Computed values

[r2SCAN meta-GGA] cubic YMgPdZn in No. 216: avg. Im ε_inter for λ from 800 to 2500 nm = 26
[r2SCAN meta-GGA] tetragonal MoPd5Au2 in No. 139: volume dependence of the magnetic moment, ∂ln m/∂ln V = 3.35, incompressibility K = 184 GPa